Q: What does DFT-r2SCAN give for an O vacancy in amorphous InGaZnO4 of low density (5.24 g/cm³) (mean over O sites bonded to 4 In) (remark: a learned potential made the glass; not checked against measurements)?
A: The relative site energy versus the average O site (q = +2) is -0.10 eV.

Task: estimate the DFT-r2SCAN result for interstitial H in amorphous In-Ga-Zn oxide (In:Ga:Zn = 4:2:3) (mean over O sites bonded to 1 In + 1 Ga + 2 Zn) (remark: a learned potential made the glass; not checked against measurements).
Answer: relative site energy versus the average O site (q = +1) 0.07 eV

Q: What does DFT-r2SCAN give for interstitial H in amorphous In-Ga oxide (In:Ga = 1:5) (mean over O sites bonded to 2 In + 2 Ga) (remark: a learned potential made the glass; not checked against measurements)?
A: The relative site energy versus the average O site (q = +1) is 0.18 eV.

Q: What does DFT-r2SCAN give for vacant O site in amorphous In–Ga–Zn oxide (In:Ga:Zn = 3:1:2) (site average, O bonded to 3×In + 1×Zn) (remark: a learned potential made the glass; not checked against measurements)?
A: The relative site energy versus the average O site (q = +2) is -0.06 eV.

Task: estimate the DFT-r2SCAN result for interstitial H in amorphous In-Ga oxide (In:Ga = 1:1) (mean over O sites bonded to 1 In + 2 Ga) (remark: a learned potential made the glass; not checked against measurements).
Answer: relative site energy versus the average O site (q = +1) 0.02 eV

Q: What does DFT-r2SCAN give for H interstitial in amorphous In-Ga-Zn-O (In:Ga:Zn = 1:4:1) (averaged over O sites with O–Ga coordination number 4) (remark: a learned potential made the glass; not checked against measurements)?
A: The relative site energy versus the average O site (q = +1) is 0.23 eV.

Q: What does DFT-r2SCAN give for interstitial H in amorphous In-Ga-Zn oxide (In:Ga:Zn = 1:3:2) (mean over O sites bonded to 2 In + 1 Zn) (remark: a learned potential made the glass; not checked against measurements)?
A: The relative site energy versus the average O site (q = +1) is -0.45 eV.

Task: estimate the DFT-r2SCAN result for missing oxygen atom in amorphous In-Zn oxide with an In-to-Zn atomic ratio of 1:1 (site average, O bonded to 2×In + 2×Zn) (remark: a learned potential made the glass; not checked against measurements).
Answer: relative site energy versus the average O site (q = +2) 0.05 eV